Computed values

With a mean-field microkinetic model on rev-vdW-DF2 (worse than guessing on published processes), we obtain for thermal ALD of Al3Ti on Al-terminated Al3Ti(110) from Ti(N(CH3)2)2Cl2, then Al(CH3)3 (doses: 10 Pa for 2 s then 100 Pa for 10 s, with 5 s purges) (remark: this model missed its lab check; growth from the precursor alone may be false; the model has no sink for the precursor's carbon, so any that stays limits growth; saturation is unsure, as dense layers rebuild the surface; no growth of Al3Ti, with solid C favoured; that may be false, as this functional puts deposition too far uphill; not yet steady) a net Al growth per cycle (300 °C) of 0.00 atoms/nm² and a net Ti growth per cycle (300 °C) of 0.00 atoms/nm².